crystal  symmetry  system  theory  remark  surface energy [J/m²]
Mg3As2  No. 43  (011) face  r2SCAN+rVV10  -  0.70
AgSr3HBrF3  No. 44  (001) face  r2SCAN  -  0.08
GaYC3  No. 191  (0001) face  r2SCAN  -  0.72
Pd3BaSb4  No. 63  (010) face  r2SCAN  -  0.51
Sr4Sb2Te  I-42d  (211) surface  r2SCAN+rVV10  perhaps lowered by a distortion  0.73
NbTi3C2N2  No. 166  (01-18) face  r2SCAN  -  1.55
Sn2TlBr5  No. 14  (101) face  r2SCAN+rVV10  perhaps lowered by a distortion  0.28
alpha-PbO2-type MgF2  -  (021) face  r2SCAN  -  0.88